Calculated properties

With r2SCAN+rVV10, we obtain for KZnNpSe3 (Cmcm, No. 63) an electron effective mass me* along the a direction of 0.24 m0, an electron effective mass along c of 0.79 m0 and an effective mass of electrons along the crystallographic b axis of 1.0 m0. Calculations on CsCuCl2 (R-3m, No. 166) with r2SCAN+rVV10 yield an in-plane (ab) electron effective mass of 0.81 m0 and an electron effective mass along c of 0.54 m0. With r2SCAN+rVV10, we obtain for C13H13ClN4O6 (P-1, No. 2) an electron m* at 3° relative to the c axis of 9.7 m0 and an effective electron mass at 3° to the a direction of 19 m0. Calculations on SnN2I2 (C2/m, No. 12) with r2SCAN+rVV10 yield an effective mass of electrons along the crystallographic b axis of 0.28 m0, an electron effective mass me* along the a direction of 0.29 m0 and an electron effective mass along c of 36 m0. Calculations on Na2PtSe2 (Cmc21, No. 36) with DFT-r2SCAN yield an electron effective mass me* along the a direction of 0.25 m0, an electron effective mass along c of 1.2 m0 and an effective mass of electrons along the crystallographic b axis of 4.9 m0. Calculations on PbZn(SeO4)2 (R-3, No. 148) with DFT-r2SCAN yield an in-plane (ab) electron effective mass of 0.55 m0 and an electron effective mass along c of 0.94 m0. Calculations on KGaMo2O8 (C2/c, No. 15) with DFT-r2SCAN yield an effective mass of electrons along the crystallographic b axis of 1.7 m0 and an electron effective mass along c of 4.2 m0. With DFT-r2SCAN, we obtain for Hf2CoIrBi2 (Pm) an effective mass mn* for electrons 12° away from [101] of 0.17 m0 and an effective electron mass m*e (⊥ to that direction) of 0.16 m0. With r2SCAN+rVV10, we obtain for Tl4SnS3 (P4/ncc, No. 130) an in-plane (ab) electron effective mass of 0.27 m0 and an electron effective mass along c of 0.17 m0. Calculations on Tl2SrTa2O7 (I4/mmm, No. 139) with DFT-r2SCAN yield an in-plane (ab) electron effective mass of 0.32 m0. Calculations on Hf2Pt2InBi (I-42d, No. 122) with DFT-r2SCAN yield an in-plane (ab) electron effective mass of 0.71 m0 and an electron effective mass along c of 0.80 m0. With r2SCAN+rVV10, we obtain for C7H11CuI2N2 (C2/m, No. 12) an electron effective mass along c of 1.1 m0, an effective mass of electrons along the crystallographic b axis of 3.4 m0 and a conduction-band effective mass along the bc-plane normal of 22 m0. With DFT-r2SCAN, we obtain for SrGaSbO (P63mc) an in-plane (ab) electron effective mass of 0.19 m0 and an electron effective mass along c of 2.4 m0. With DFT-r2SCAN, we obtain for beta-Li3N (P63/mmc) an in-plane (ab) electron effective mass of 0.44 m0 and an electron effective mass along c of 0.28 m0. Calculations on Sr4GaRuO8 (Cmmm) with DFT-r2SCAN yield an electron effective mass me* along the a direction of 5.8 m0, an electron effective mass along c of 6.7 m0 and an effective mass of electrons along the crystallographic b axis of 8.5 m0. With r2SCAN+rVV10, we obtain for C5H8N4O3 (P21, No. 4) an effective mass of electrons along the crystallographic b axis of 1.8 m0 and an electron effective mass me* along the a direction of 3.5 m0. Calculations on CaSO4 (I41/a, No. 88) with DFT-r2SCAN yield an in-plane (ab) electron effective mass of 1.3 m0 and an electron effective mass along c of 1.6 m0. With DFT-r2SCAN, we obtain for Na5SrNbP4 (Cc, No. 9) an effective mass mn* for electrons 14° away from [101] of 0.60 m0, an effective mass of electrons along the crystallographic b axis of 1.1 m0 and an effective mass of electrons in the [10−1] direction of 2.4 m0. With r2SCAN+rVV10, we obtain for MgCdTe2 (Amm2, No. 38) an electron effective mass me* along the a direction of 0.16 m0, an effective mass of electrons along the crystallographic b axis of 0.20 m0 and an electron effective mass along c of 0.24 m0. With r2SCAN+rVV10, we obtain for C4H8ClF2NO2 (P21/c, No. 14) an effective mass of electrons along the crystallographic b axis of 3.9 m0, an electron m* at 17° relative to the c axis of 4.1 m0 and an electron mass in a direction 17° away from the perpendicular to the b–c plane of 13 m0. Calculations on Fr2AmBr4 (I4/mmm, No. 139) with r2SCAN+rVV10 yield an in-plane (ab) electron effective mass of 0.32 m0 and an electron effective mass along c of 0.34 m0. Calculations on MgTi2O4 (P1) with r2SCAN+U yield an effective mass mn* for electrons 4° away from [1−10] of 1.3 m0 and an effective mass mn* for electrons 4° away from [110] of 5.5 m0. With DFT-r2SCAN, we obtain for LiSr2BiO (P4/mmm, No. 123) an in-plane (ab) electron effective mass of 0.24 m0 and an electron effective mass along c of 0.14 m0. Calculations on C6H16Cl6HfN2S2 (P21/c, No. 14) with r2SCAN+rVV10 yield an effective electron mass at 8° to the a direction of 2.8 m0, an effective mass of electrons along the crystallographic b axis of 8.2 m0 and an electron effective mass at 8° from the normal to the ab plane of 10 m0.